r2SCAN+rVV10 run on K₂SiO₂(OH)₂·5H₂O in P2₁ finished: interlayer binding energy without relaxation of the isolated layer = 159.6 meV/Å^2, bulk layer spacing d = 6.01 Å, shortest interatomic distance between layers = 1.56 Å
r2SCAN+rVV10 run on BiSbS₃ in Pnma finished: interlayer binding energy without relaxation of the isolated layer = 33.6 meV/Å^2, bulk layer spacing d = 5.66 Å, shortest interatomic distance between layers = 3.39 Å
r2SCAN+rVV10 run on AgSbSCl2 in Cmcm finished: interlayer binding energy without relaxation of the isolated layer = 57.0 meV/Å^2, bulk layer spacing d = 6.96 Å, shortest interatomic distance between layers = 3.25 Å
r2SCAN+rVV10 run on LiH₂F₃ in Pnma finished: interlayer binding energy without relaxation of the isolated layer = 109.3 meV/Å^2, bulk layer spacing d = 4.49 Å, shortest interatomic distance between layers = 1.34 Å
r2SCAN+rVV10 run on ZrNb₂Te₆ in C2/m finished: interlayer binding energy without relaxation of the isolated layer = 26.0 meV/Å^2, bulk layer spacing d = 6.71 Å, shortest interatomic distance between layers = 3.62 Å
r2SCAN+rVV10 run on Na3VO2(HIO6)·5H2O in P-1 finished: interlayer binding energy without relaxation of the isolated layer = 76.2 meV/Å^2, bulk layer spacing d = 7.82 Å, shortest interatomic distance between layers = 1.71 Å
r2SCAN+rVV10 run on PdAu2F6 in P-1 finished: interlayer binding energy without relaxation of the isolated layer = 31.2 meV/Å^2, bulk layer spacing d = 3.55 Å, shortest interatomic distance between layers = 2.68 Å
r2SCAN+rVV10 run on VS₃ in P2₁/m finished: interlayer binding energy without relaxation of the isolated layer = 24.8 meV/Å^2, bulk layer spacing d = 8.82 Å, shortest interatomic distance between layers = 3.33 Å
r2SCAN+rVV10 run on InAlS₃ in P2₁/m finished: interlayer binding energy without relaxation of the isolated layer = 18.3 meV/Å^2, bulk layer spacing d = 9.38 Å, shortest interatomic distance between layers = 3.57 Å
r2SCAN+rVV10 run on MnSbO₂At in P2₁/m finished: interlayer binding energy without relaxation of the isolated layer = 29.5 meV/Å^2, bulk layer spacing d = 7.35 Å, shortest interatomic distance between layers = 3.64 Å
r2SCAN+rVV10 run on NaCaB₅O₆(OH)₆·5H₂O in P1̄ finished: interlayer binding energy without relaxation of the isolated layer = 71.3 meV/Å^2, bulk layer spacing d = 7.68 Å, shortest interatomic distance between layers = 1.65 Å